DFT results

MnFeF₆ in C2/c, element: Mn / r2SCAN+U (U by linear response) / r2SCAN+U band gap (own U, no V): 2.93 eV